r²SCAN gives MnFeRhGe [F-43m] an elastic stiffness constant C12 of 110.3 GPa, an elastic stiffness constant C44 of 115.9 GPa, a largest local magnetic moment (spin contribution) of 3.371 μB, an orbital moment m_orb of the most strongly magnetic element of 0.026 μB, a polycrystalline Poisson's ratio ν (Hill average) of 0.267 and a vL (polycrystal) of 5.018 km/s.

rVV10 gives C18H10Cl2O2S2 [P-1] (-3.6% strain along [100], no Poisson relaxation) (remark: doubtful) an average electron effective mass of 6.01 m0.

LAK gives VNbO4 [Cmmm] (remark: doubtful: it includes the strain energy of another functional's geometry) a ΔHf of -2.8 eV/atom.

DFT-LDA predicts that Au2GeSe3 [Imm2] (remark: doubtful: it includes the strain energy of another functional's geometry) has a ΔHf of 0.0 eV/atom.

r²SCAN predicts that Pd4Cu5 [Immm] has a bulk elastic modulus of 172 GPa.

GAM gives K2RuF6 [P-3m1] a density of states within about 0.2 eV of the Fermi energy of 0.651 states/eV per atom, a spin polarisation near the Fermi level of -100 % and a largest local magnetic moment (spin contribution) of 1.602 μB.

HSE predicts that PbZnSeTe [P2/m] (lattice parameters set to PbCdSeTe values) has a computed band gap Eg of 0.0 eV.

HSE06+D3(BJ) gives C18H8N4Te2 [C2/m] (biaxial ε∥ = -1%, (001) plane) a mean atomic volume of 11 A^3/atom.

r2SCAN+D3(BJ) gives CsRbCa2Sb2 [P4mm] a computed Eg^dir of 2.053 eV.

GGA-PBEsol predicts that MgCuZn2O4 [I-42m] (at 6 GPa) has a computed band gap Eg of 0.0 eV.

SevenNet-0 (machine-learned potential) predicts that Ru9Co [P-6m2] has a lowest zone-centre optic mode frequency (negative when imaginary) of -39.63 cm-1.

r2SCAN-L gives Ni2AgIn2 [P3m1] a mean atomic volume of 17 A^3/atom.

r²SCAN predicts that In4Al3Sb4As3 [Imm2] has a ΔHf of -0.3 eV/atom.

r²SCAN gives In4Ga3AlP8 [P-4m2] (remark: doubtful) an extinction coefficient k at 589 nm of 0.184 and a real refractive index (193 nm) of 1.427.

HSE gives Sr2Pt3LiSb4 [P-4m2] a computed band gap Eg of 0.0 eV.

GGA-PBEsol gives HgAsSb [P3m1] an elastic stiffness constant C44 of 18.02 GPa, a polycrystalline Poisson's ratio ν (Hill average) of 0.316, a vL (polycrystal) of 2.758 km/s, an isotropic aggregate VS of 1.431 km/s and a Debye temperature from elastic wave velocities of 163.7 K.

r²SCAN gives Pd3Al [Fm-3m] a ΔHf of -0.6 eV/atom.

SevenNet-l3i5+D3(BJ) (machine-learned potential) gives BaCaPb [Pnma] (biaxial ε∥ = -1%, (100) plane) an energy relative to the unstrained structure of 0.979 meV/atom and an average in-plane stress (σxx + σyy)/2 (tensile > 0) of -0.422 GPa.

PET-MAD-S 1.6 (machine-learned potential) gives Ca2LaInSi [I4mm] an elastic stiffness constant C44 of 21.79 GPa, a polycrystalline Poisson's ratio ν (Hill average) of 0.302, a vL (polycrystal) of 4.390 km/s, an isotropic aggregate VS of 2.338 km/s and a Debye temperature from elastic wave velocities of 253.7 K.

RPA@PBEsol predicts that Mn2MoN [R-3m] (remark: not the ground state; doubtful: it includes the strain energy of another functional's geometry) has a ΔHf of 0.0 eV/atom.

PBEsol+DMFT predicts that Hf3MnPd12 [P4/mmm] has a highest long-lived on-site d-electron moment in the paramagnetic (PM) phase of 4.176 μB and a max. d-shell μ_inst of 4.244 μB.

SevenNet-0 (machine-learned potential) predicts that Ba2Ca2Sb2Se [I4/mmm] has a ΔHf of -1.3 eV/atom.

HISS predicts that TiTaCu5Pt [Pmm2] (biaxial ε∥ = -1.2%, (001) plane) has a computed band gap Eg of 0.0 eV.

SevenNet-l3i5 (machine-learned potential) gives Sc3AlO6 [R3] an elastic stiffness constant C44 of 85.45 GPa, a polycrystalline Poisson's ratio ν (Hill average) of 0.296, a vL (polycrystal) of 8.657 km/s, an isotropic aggregate VS of 4.657 km/s and a Debye temperature from elastic wave velocities of 694.3 K.